Computed values

r2SCAN gives the inner-shell 3d electrons of Ba atoms in Nb₂Ba₄O₉ [P6₃/m, no. 176] (reference: barium, in space group 229) a binding energy with respect to the top of the valence band of 778.13 eV, a core-level binding energy shift of -2.37 eV, an initial-state CLS of -4.29 eV and a final-state part of the XPS binding energy shift of 1.92 eV.

HSE06 predicts that the inner-shell 2p3/2 electrons of Ga atoms in orthorhombic perovskite GaYO₃ has a binding energy with respect to the top of the valence band of 1111.50 eV.

HSE06 gives the O 1s core level of Ca3SiO [Imma] a binding energy with respect to the top of the valence band of 529.66 eV.

HSE06 gives the inner-shell 1s electrons of N atoms in Al₃ScN₄ [Cm, no. 8] a binding energy with respect to the top of the valence band of 393.41 eV.

HSE06 gives the O 1s core level of Al2O3 [Pbcn] a binding energy with respect to the top of the valence band of 527.19 eV.

r2SCAN predicts that the inner-shell 2p electrons of Ti atoms in TiZrBa₂O₆ [Fm3̄m, no. 225] (reference: titanium, in space group 194) has a binding energy with respect to the top of the valence band of 455.47 eV, a core-level binding energy shift of 1.67 eV, an initial-state CLS of -0.09 eV and a final-state part of the XPS binding energy shift of 1.77 eV.

r2SCAN predicts that the inner-shell 2p electrons of Ca atoms in orthorhombic Ta₂CaO₆ (reference: calcium, in space group 225) has a binding energy with respect to the top of the valence band of 343.85 eV, a core-level binding energy shift of -2.35 eV, an initial-state CLS of -4.98 eV and a final-state part of the XPS binding energy shift of 2.63 eV.

HSE06 gives the Se 3d5/2 core level of Sr6Se5S [C2/m] a binding energy with respect to the top of the valence band of 51.61 eV.

r2SCAN predicts that the Ga 2p core level of SrGaO(BO3) [Pccn] (reference: gallium, in space group 64) has a binding energy with respect to the top of the valence band of 1115.43 eV, a core-level binding energy shift of -0.97 eV, an initial-state CLS of -3.49 eV and a final-state part of the XPS binding energy shift of 2.52 eV.

HSE06 gives the inner-shell 1s electrons of O atoms in GaGd₃O₆ [Cmc2₁, no. 36] a binding energy with respect to the top of the valence band of 526.35 eV.

r2SCAN gives the inner-shell 3d electrons of Ba atoms in cubic TiBaO₃ [Pm3̄m, no. 221] (reference: barium, in space group 229) a binding energy with respect to the top of the valence band of 777.02 eV, a core-level binding energy shift of -3.48 eV, an initial-state CLS of -5.17 eV and a final-state part of the XPS binding energy shift of 1.68 eV.

HSE06 predicts that the inner-shell 3d5/2 electrons of In atoms in InBiO₃ [Pnma, no. 62] has a binding energy with respect to the top of the valence band of 440.09 eV.

HSE06 gives the inner-shell 3d5/2 electrons of In atoms in InAgTe₂ [I4̄2d, no. 122] a binding energy with respect to the top of the valence band of 441.76 eV.

HSE06 predicts that the inner-shell 2p3/2 electrons of Zn atoms in Zn₂TeSe [P4̄m2, no. 115] has a binding energy with respect to the top of the valence band of 1018.62 eV.

r2SCAN gives the Al 2p core level of BaAl4O7 [Pnma] (reference: aluminium, in space group 225) a binding energy with respect to the top of the valence band of 71.26 eV, a core-level binding energy shift of -1.44 eV, an initial-state CLS of -4.14 eV and a final-state part of the XPS binding energy shift of 2.70 eV.

HSE06 gives the inner-shell 1s electrons of O atoms in CuCaO₂ [P4/mmm, no. 123] a binding energy with respect to the top of the valence band of 527.03 eV.

r2SCAN gives the inner-shell 2p electrons of Fe atoms in α-Fe₂O₃ [R3̄c, no. 167] (reference: LaFePO, in space group 129) a binding energy with respect to the top of the valence band of 708.96 eV, a core-level binding energy shift of 2.16 eV, an initial-state CLS of 1.20 eV and a final-state part of the XPS binding energy shift of 0.96 eV.

HSE06 gives the O 1s core level of Ba2V2O7 [P-1] a binding energy with respect to the top of the valence band of 526.43 eV.

r2SCAN+U gives the O 1s core level of SrNiO3 [P63mc] a binding energy with respect to the top of the valence band of 528.00 eV.

r2SCAN gives the Se 3d core level of zinc-blende CdSe [F-43m] (reference: 2H-NbSe2, in space group 194) a binding energy with respect to the top of the valence band of 53.09 eV, a core-level binding energy shift of -0.01 eV, an initial-state CLS of -0.65 eV and a final-state part of the XPS binding energy shift of 0.63 eV.

HSE06 gives the inner-shell 3d5/2 electrons of Sb atoms in Sb₂AsS₂ [C2/m, no. 12] a binding energy with respect to the top of the valence band of 526.15 eV.

r2SCAN gives the S 2p core level of AlPS4 [P-42c] (reference: 2H-TaS2, in space group 194) a binding energy with respect to the top of the valence band of 161.40 eV, a core-level binding energy shift of 0.59 eV, an initial-state CLS of -0.57 eV and a final-state part of the XPS binding energy shift of 1.16 eV.

HSE06 gives the inner-shell 3d5/2 electrons of Se atoms in CdMg₂Se₃ [Cc, no. 9] a binding energy with respect to the top of the valence band of 51.89 eV.

HSE06 predicts that the inner-shell 2p3/2 electrons of Mg atoms in CdMgTe₂ [I4̄2d, no. 122] has a binding energy with respect to the top of the valence band of 49.45 eV.